According to ωB97M-V//ωB97X-D3(BJ), the gas-phase dissociative electron attachment e⁻ + HfBr2 → HfBr⁻ + Br (remark: not checked against measurements; spin-contaminated) has a thermochemical reaction threshold ΔE(0 K) of 3.98 eV.
According to ωB97M-V//ωB97X-D3(BJ), the reaction SFCl(g) + e⁻ → SF⁺(g) + Cl(g) + 2e⁻ (remark: not checked against measurements) has a thermochemical reaction threshold ΔE(0 K) of 13.00 eV.